gas-phase dissociative electron attachment e⁻ + GaMe(OAc) → Ga(OAc)⁻ + CH3; ωB97M-V//ωB97X-D3(BJ) (remark: not checked against measurements); thermochemical threshold energy at 0 K 1.06 eV
dipolar dissociation (DD) channel e⁻ + HNC → [NH]⁻ + C⁺ + e⁻ (gas phase), parent molecule: hydrogen isocyanide; ωB97M-V//ωB97X-D3(BJ) (remark: not checked against measurements); thermochemical threshold energy at 0 K 20.13 eV
loss of Cl⁻ from PtCl4 on gas-phase electron attachment to leave neutral PtCl3; ωB97M-V//ωB97X-D3(BJ) (remark: not checked against measurements); thermochemical threshold energy at 0 K -1.97 eV
the gas-phase dissociative electron attachment e⁻ + RuCp(dmpd) → Ru(dmpd) + Cp⁻, dmpd: 2,4-dimethylpentadienyl; r²SCAN-D4//ωB97X-D3(BJ) (remark: not checked against measurements); thermochemical threshold energy at 0 K 3.52 eV
dissociative ionization of gaseous SiH2Br2 into SiH2Br + Br⁺ + 2 e⁻ by electron impact; r²SCAN-D4//ωB97X-D3(BJ) (remark: not checked against measurements); thermochemical threshold energy at 0 K 15.66 eV
the gas-phase dissociative ionization e⁻ + MoCpMe → MoMe⁺ + Cp + 2 e⁻; PBE0-D3(BJ)//ωB97X-D3(BJ) (remark: not checked against measurements); thermochemical threshold energy at 0 K 10.49 eV
the gas-phase ion-pair formation e⁻ + SiF2(SMe) → SiF2⁺ + SMe⁻ + e⁻; B2GP-PLYP-D3(BJ)//ωB97X-D3(BJ) (remark: not checked against measurements); thermochemical threshold energy at 0 K 10.57 eV
gas-phase electron-impact dissociative ionization e + SO2Cl2 → SOCl2⁺ + O + 2e; ωB97M-V//ωB97X-D3(BJ) (remark: not checked against measurements); thermochemical threshold energy at 0 K 14.68 eV
gas-phase dissociative ionization e⁻ + GaMe2I → GaMe2⁺ + I + 2 e⁻; B2GP-PLYP-D3(BJ)//ωB97X-D3(BJ) (remark: not checked against measurements); thermochemical threshold energy at 0 K 9.35 eV
gas-phase dissociative ionization e⁻ + AlCpCl → AlCp⁺ + Cl + 2 e⁻; r²SCAN-D4//ωB97X-D3(BJ) (remark: not checked against measurements); thermochemical threshold energy at 0 K 10.41 eV
the gas-phase dissociative ionization e⁻ + Mo(PhEt)(CO)3 → Mo(PhEt)(CO)2⁺ + CO + 2 e⁻, PhEt: ethylbenzene; ωB97M-V//ωB97X-D3(BJ) (remark: not checked against measurements; far from the other functionals); thermochemical threshold energy at 0 K 8.56 eV
electron-induced fragmentation of a free Mo(C2H4) molecule into a singly charged molybdenum cation, neutral C2H4 and 2 outgoing electrons; CCSD(T)//ωB97X-D3(BJ) (remark: not checked against measurements); thermochemical threshold energy at 0 K 7.80 eV
the gas-phase dissociative electron attachment e⁻ + OCH2CF3 → CF3CHO + H⁻, parent molecule: 2,2,2-trifluoroethoxyl radical; CCSD(T)//ωB97X-D3(BJ) (remark: not checked against measurements); thermochemical threshold energy at 0 K 0.24 eV
dissociative attachment process e + SiFBr2I → I + SiFBr2⁻ in the gas phase; CCSD(T)//ωB97X-D3(BJ) (remark: not checked against measurements); thermochemical threshold energy at 0 K 0.10 eV
gas-phase dissociative electron attachment e⁻ + nPrOH → nPr⁻ + OH, parent molecule: 1-propanol; PBE0-D3(BJ)//ωB97X-D3(BJ) (remark: not checked against measurements); thermochemical threshold energy at 0 K 4.03 eV
dissociative electron capture by GaCl2(OH) in the gas phase giving GaCl2 + OH⁻; r²SCAN-D4//ωB97X-D3(BJ) (remark: not checked against measurements); thermochemical threshold energy at 0 K 2.46 eV
gas-phase ion-pair formation e⁻ + Sn(NMe2)3 → Sn(NMe2)2⁺ + NMe2⁻ + e⁻; r²SCAN-D4//ωB97X-D3(BJ) (remark: not checked against measurements); thermochemical threshold energy at 0 K 7.32 eV
SH⁻ + Mg DEA channel of gaseous Mg(SH); CCSD(T)//ωB97X-D3(BJ) (remark: not checked against measurements); thermochemical threshold energy at 0 K -0.28 eV
the gas-phase ion-pair formation e⁻ + RhOF → RhO⁺ + F⁻ + e⁻; B2GP-PLYP-D3(BJ)//ωB97X-D3(BJ) (remark: not checked against measurements); thermochemical threshold energy at 0 K 9.30 eV
gas-phase dissociative ionization e⁻ + Cu(NEtMe) → Cu + NEtMe⁺ (rearranged) + 2 e⁻; PBE0-D3(BJ)//ωB97X-D3(BJ) (remark: not checked against measurements); thermochemical threshold energy at 0 K 7.01 eV
dissociative ionization of gaseous MoClBr3 into MoBr3 + Cl⁺ + 2 e⁻ by electron impact; ωB97M-V//ωB97X-D3(BJ) (remark: not checked against measurements); thermochemical threshold energy at 0 K 16.32 eV
the gas-phase dissociative electron attachment e⁻ + NiF2 → NiF⁻ + F; CCSD(T)//ωB97X-D3(BJ) (remark: not checked against measurements; a ground state's spin is unsure; an electronic state is unsure); thermochemical threshold energy at 0 K 3.82 eV
dissociative ionization of gaseous SF4Cl into SF3Cl + F⁺ + 2 e⁻ by electron impact; ωB97M-V//ωB97X-D3(BJ) (remark: not checked against measurements); thermochemical threshold energy at 0 K 19.25 eV
gas-phase DEA channel Zr(SiH3)Cl3 + e⁻ → ZrCl3⁻ + SiH3; CCSD(T)//ωB97X-D3(BJ) (remark: not checked against measurements; a ground state's spin is unsure); thermochemical threshold energy at 0 K 0.91 eV
dissociative ionization of gaseous BH2(PH3) into BH(PH3) + H⁺ + 2 e⁻ by electron impact; CCSD(T)//ωB97X-D3(BJ) (remark: not checked against measurements); thermochemical threshold energy at 0 K 17.79 eV
SiCl⁺ + SiH3 + 2e⁻ channel in electron ionization of gas-phase Si(SiH3)Cl; PBE0-D3(BJ)//ωB97X-D3(BJ) (remark: not checked against measurements); thermochemical threshold energy at 0 K 9.82 eV
gas-phase reaction e + CH2FCH2 → CH2FCH⁺ + H + 2e with rearrangement of the fragment ion, parent molecule: 2-fluoroethyl radical; r²SCAN-D4//ωB97X-D3(BJ) (remark: not checked against measurements); thermochemical threshold energy at 0 K 11.54 eV
gas-phase dissociative ionization e⁻ + Ni(CO)2(PMe3) → Ni(CO)(PMe3)⁺ + CO + 2 e⁻; ωB97M-V//ωB97X-D3(BJ) (remark: not checked against measurements; far from the other functionals; the double hybrid and the other functionals disagree); thermochemical threshold energy at 0 K 7.24 eV
loss of H⁻ from Si(O)H(OH) on gas-phase electron attachment to leave neutral SiO(OH); ωB97M-V//ωB97X-D3(BJ) (remark: not checked against measurements); thermochemical threshold energy at 0 K 2.99 eV
the gas-phase dissociative electron attachment e⁻ + PH2(OEt) → PH(OEt) + H⁻; CCSD(T)//ωB97X-D3(BJ) (remark: not checked against measurements); thermochemical threshold energy at 0 K 2.59 eV
gas-phase dissociative ionization e⁻ + GeMe3(OAc) → GeMe3 + OAc⁺ (rearranged) + 2 e⁻; ωB97M-V//ωB97X-D3(BJ) (remark: not checked against measurements); thermochemical threshold energy at 0 K 12.12 eV
the gas-phase dissociative ionization e⁻ + AlMe(vinyl) → Al(vinyl)⁺ + CH3 + 2 e⁻; B2GP-PLYP-D3(BJ)//ωB97X-D3(BJ) (remark: not checked against measurements); thermochemical threshold energy at 0 K 9.57 eV